Computed values

clean Ge(001)-2×1, reaction SbH3(g) → SbH2* + H* (dissociative adsorption) at the two atoms of one dimer (bare Ge and bare Ge), 2.56 nm² cell by RPBE//r²SCAN+rVV10 (remark: r2SCAN+rVV10 missed its lab check on barriers; a barrierless path may exist) → activation barrier from the adsorbed state 0.61 eV, TS energy vs. separated reactants 0.42 eV, energy barrier of the reverse step 1.58 eV
(101)-oriented alpha-cristobalite SiO$_2$ with a silanol number of 4.9 OH/nm2 (all single silanols), reaction O-H* + SiMe3(NHSiMe3) + MeNH2 → O-SiMe3* + SiMe3(NH2) + MeNH2 (first ligand exchange), 1.63 nm² cell by HSE06-D3(BJ)//r²SCAN+rVV10 with a ωB97M-V cluster correction (remark: r2SCAN+rVV10 missed its lab check on barriers; a higher saddle may lie on the way; a lower path may exist; the saddle covers only a later part of the step) → E$_a$ (from the adsorbed state) 0.84 eV, energy of the transition state with respect to the infinitely separated reactants -0.88 eV, maximum rise in energy from any state to a later one on the full reaction and desorption profile 0.89 eV
β-Si$_3$N$_4$(0001) with 6.0 Si-H and 6.0 NH per nm², etch step (*N)2(*NH)SiH + H2O(g) → (*N)(*NH)SiH(OH) + *NH (H2O breaking the Si-N back bond (to *N)), 1.50 nm² cell by HSE06-D3(BJ)//r²SCAN+rVV10 with a ωB97M-V cluster correction (remark: r2SCAN+rVV10 missed its lab check on barriers) → energy barrier from the adsorbed reactants to the transition state 1.53 eV, E$_{TS}$ (relative to separated reactants) 1.16 eV, E$_a$ (reverse) 0.55 eV, overall E$_a$ (max. rise from any state to a later state) 1.53 eV
Si(110) surface with its remaining dangling bonds terminated by H, reaction AsH2C(CH3)3(g) → AsHC(CH3)3* + H* (dissociative adsorption) at two top atoms that face each other across a trough (bare Si and bare Si), 1.25 nm² cell by r²SCAN+rVV10 (remark: this method missed its lab check on barriers) → activation barrier relative to the start of the reaction pathway 0.26 eV, TS energy vs. separated reactants -0.69 eV, energy barrier of the reverse step 1.95 eV